monoclinic K₆Si₂O₇ [P2₁/c, monoclinic] / r2SCAN meta-GGA / net magnetization: 0.00 μ_B/atom
monoclinic Y₅Nb₂O₁₂ [C2/m, monoclinic] / r2SCAN+rVV10 / computed band-gap energy: 0.87 eV
tetragonal Fe₅SiB₂ [I4/mcm, tetragonal], point defect Oᵢ / r2SCAN meta-GGA / binding energy of an extra oxygen atom to the host lattice: -0.28 eV / relaxation volume of one O interstitial: 8.6 Å^3 / ΔM_tot of the cell on adding one O atom: 0.83 μB
orthorhombic NSF₃ [Pnma, orthorhombic] / HSE06+D3 / formation enthalpy: -0.86 eV/atom
trigonal Ge₂Te₃ [P3̄1m, trigonal] / r2SCANh / net magnetization: 0.00 μ_B/atom
monoclinic CsY₃Cu₂Te₆ [C2/m, monoclinic] / HSE06 hybrid DFT / computed minimum direct band gap: 1.25 eV / computed energy gap including spin-orbit interaction: 0.80 eV
Li3BaMnN3 [R-3] / r2SCAN meta-GGA / mean atomic volume: 12.6 Å3/atom
Ba2V2O7 [P-1], neutral V vacancy, V-rich / r2SCAN+U / energy of formation: 10.11 eV